Calculated properties

α-quartz SiO2 [P3221], As on Si's site next to N on O's site, charge +1, spin 1/2, about C1 symmetry, nucleus: N with 1 As at 1.76 Å and 1 Si at 1.76 Å, part of the defect and with the most spin by hybrid DFT (HSE06) => ¹⁴N Fermi contact hyperfine constant 26.1 MHz, ¹⁴N anisotropic hyperfine constant b (A∥ = a + 2b) 41.1 MHz, ¹⁴N quadrupole coupling constant e²qQ/h -5.36 MHz, EFG asymmetry parameter η 0.61, net spin within the atom's Voronoi cell 0.886 electrons, local s-channel spin population (PAW-sphere projection) 0.020 electrons